At the HSE06 level, the (010) surface of Ba2CaIn2Sb4 in C2/m (10.2 Å film) (remark: doubtful: it includes the strain energy of another functional's geometry) shows a specific surface energy of 0.53 J/m2. According to PBEsol, tetragonal LaCu2(110) in I41/amd (thickness t = 12.7 Å) has a specific surface energy of 1.09 J/m2. At the LDA level, tetragonal ScMo2Al4(101) in I4/mmm (thickness t = 16.5 Å) (remark: doubtful: it includes the strain energy of another functional's geometry) shows a specific surface energy of 2.03 J/m2. At the PBEsol level, monoclinic YSeO3F(010) in P21/m (thickness t = 3.5 Å) shows a specific surface energy of 0.54 J/m2. At the PET-OMat-S (machine-learned potential) level, tetragonal YbCuAs2(100) in P4/nmm (thickness t = 3.9 Å) shows a specific surface energy of 0.92 J/m2. According to r2SCAN, monoclinic Cd6S5Te(100) in C2 (thickness t = 12.6 Å) has a specific surface energy of 0.45 J/m2. According to r2SCAN, the (100) surface of ScAsTe in P4/nmm (5.8 Å film) has a specific surface energy of 0.98 J/m2. According to optB86b-vdW, the (0001) surface of TiMo4 in R-3m (4.5 Å film) (remark: doubtful: it includes the strain energy of another functional's geometry) has a specific surface energy of 3.19 J/m2. According to r2SCAN, the (110) surface plane of cubic platinum (Pt) in Fm-3m (thickness t = 9.7 Å) has a specific surface energy of 2.08 J/m2. In the lab, Pt (Fm-3m) shows a mean surface energy of 2.28 J/m² (solid at melting point). According to r2SCAN, the (10-10) surface of Ti2GaN in P63/mmc (7.7 Å film) has a specific surface energy of 2.61 J/m2. According to r2SCAN, orthorhombic In2AlNP2(010) in Imm2 (thickness t = 7.9 Å) has a specific surface energy of 0.87 J/m2. According to PBEsol, C40 chromium disilicide(0001) (thickness t = 8.4 Å) has a specific surface energy of 2.18 J/m2. According to PBEsol, tetragonal Al3AsSb2(100) in I-4m2 (thickness t = 8.5 Å) has a specific surface energy of 0.65 J/m2. According to r2SCAN, monoclinic Mn4GaAl5(100) in C2/m (thickness t = 11.8 Å) has a specific surface energy of 1.71 J/m2. According to PET-OMAD-S (machine-learned potential), orthorhombic KNaPdSe2(110) in Cmc21 (thickness t = 7.1 Å) has a specific surface energy of 0.80 J/m2. At the PBEsol level, the (001) surface of Ti5MnIr6 in P2/m (13.2 Å film) (remark: not the ground state) shows a specific surface energy of 2.19 J/m2. At the PET-OMat-S (machine-learned potential) level, the (110) surface of Cr4Fe5 in I4/mmm (11.8 Å film) shows a specific surface energy of 2.95 J/m2. According to r2SCAN, orthorhombic Mg2Cd2ZnS5(100) in Imm2 (thickness t = 6.0 Å) has a specific surface energy of 0.59 J/m2. According to r2SCAN+SOC, tetragonal CaMg2Y3(110) in P4/mmm (thickness t = 10.6 Å) (remark: doubtful: it includes the strain energy of another functional's geometry) has a specific surface energy of 0.90 J/m2. According to PBEsol, tetragonal HfPt2Si2(100) in I4/mmm (thickness t = 5.9 Å) has a specific surface energy of 1.67 J/m2. At the r2SCAN level, orthorhombic Tl2Cu2SnSe4(110) in Fmm2 (thickness t = 8.0 Å) shows a specific surface energy of 0.18 J/m2. According to r2SCAN+SOC, monoclinic ZrPdGe(010) in P21/m (thickness t = 7.9 Å) (remark: doubtful: it includes the strain energy of another functional's geometry) has a specific surface energy of 2.07 J/m2. According to PET-OMat-S (machine-learned potential), the (10-10) surface of Ni6Zn2Ge in P-62m (11.7 Å film) has a specific surface energy of 1.70 J/m2. According to PBEsol, the (110) surface of W2Co3Pt4 in C2/m (10.3 Å film) has a specific surface energy of 3.08 J/m2. According to PET-OMat-S (machine-learned potential), rhombohedral Ru5Ni2(11-20) in R-3m (thickness t = 6.6 Å) has a specific surface energy of 2.50 J/m2. According to r2SCAN, monoclinic La3NPBi(010) in P21/m (thickness t = 4.3 Å) has a specific surface energy of 0.76 J/m2. According to r2SCAN, cubic Sc6In2O(111) in Fm-3m (thickness t = 10.3 Å) has a specific surface energy of 1.30 J/m2. At the optPBE-vdW level, hexagonal MnAu3(0001) in P63/mmc (thickness t = 4.7 Å) (remark: not the ground state; doubtful: it includes the strain energy of another functional's geometry) shows a specific surface energy of 0.75 J/m2. According to r2SCAN, monoclinic Ba4Sr3Ca2(010) in C2/m (thickness t = 10.0 Å) has a specific surface energy of 0.37 J/m2. According to r2SCAN+SOC, monoclinic Ta3W2Mo(100) in P2/m (thickness t = 5.6 Å) (remark: doubtful: it includes the strain energy of another functional's geometry) has a specific surface energy of 3.43 J/m2. According to BEEF-vdW, trigonal LiBaInCl6(11-20) in P312 (thickness t = 6.6 Å) (remark: doubtful: it includes the strain energy of another functional's geometry) has a specific surface energy of 0.20 J/m2. At the HSE06 level, tetragonal Ti2Pt2In(100) in P4/mbm (thickness t = 11.0 Å) (remark: doubtful: it includes the strain energy of another functional's geometry) shows a specific surface energy of 2.08 J/m2.